With HSE06 ΔSCF on r²SCAN+rVV10 geometries, we obtain for a surface Hf atom (bonded to 5 O and F, and to Cl of the adsorbate; 3.3 Å below the adsorbate-free surface's top heavy atom) beside intact adsorbed BCl3 on HfO2 (amorphous, 6.7 surface F per nm²) (θ = 0.84 nm⁻²) (remark: its lab check passed, but had no case like this; one small patch, and a learned potential made the glass; the surface is metastable, as it has a lower form; its calibration, in a metal, may not carry over; less sure for a transition metal in a compound) an EB(Hf 4f7/2) (adsorbate-free surface E_vac = 0, calibrated to one experimental line) of 22.76 eV.